Task: estimate the r²SCAN result for cobalt substituted for aluminum at the (101)[010] symmetrical tilt grain boundary in theta-CuAl₂ (0.92 nm² per solute atom) (remark: not checked against measurements; a lower structure of the clean boundary exists).
Answer: ΔE_seg for the lowest-energy segregation site, bulk CuAl₂ substitutional reference (negative = attractive) -0.75 eV